BiNbReO6 in R3, (11-23) surface
functional: r²SCAN
surface energy σ: 0.7 J/m^2

trigonal intermetallic Nb$_{4}$V$_{3}$Mn$_{11}$ in #164, (11-20) face
functional: r²SCAN
surface energy σ: 2.1 J/m^2

monoclinic WO$_{2}$I$_{2}$ in #15, (100) face
functional: r²SCAN+D4
surface energy σ: 0.1 J/m^2

TcMn2Os in P4/mmm, (101) surface
functional: r²SCAN
surface energy σ: 2.8 J/m^2

monoclinic intermetallic MnAl$_{2}$ in #15, (010) face
functional: r²SCAN
surface energy σ: 1.4 J/m^2

cubic CsGeI$_{3}$ in #221, (110) face
functional: r²SCAN
remark: perhaps lowered by a distortion
surface energy σ: 0.1 J/m^2

tetragonal Sc$_{5}$Co$_{2}$Pd$_{4}$Sn$_{2}$Sb$_{3}$ in #119, (001) face
functional: r²SCAN
surface energy σ: 1.2 J/m^2

Zr2Co2In in P4/mbm, (211) surface
functional: r²SCAN
surface energy σ: 1.9 J/m^2

C5H5N3S3 in C2/c, (001) surface
functional: r²SCAN+rVV10
surface energy σ: 0.2 J/m^2

tetragonal yttrium zinc hydride (Y$_{7}$Zn$_{2}$H$_{10}$) in #139, (105) face
functional: GGA-PBEsol
surface energy σ: 1.2 J/m^2

rhombohedral TlH$_{3}$Br$_{4}$ in #167, (10-11) face
functional: r²SCAN+rVV10
surface energy σ: 0.2 J/m^2

SrCaTiGeO6 in Pc, (010) surface
functional: r²SCAN
surface energy σ: 1.3 J/m^2